{"compound": "cubic Ru₄Ti₃PtSr₄K₄O₂₄", "space_group": "P4̄3m, no. 215", "method": "r2SCAN, by a search for non-collinear orders", "net magnetic moment (non-collinear calculation) [μB per formula unit]": 6.00}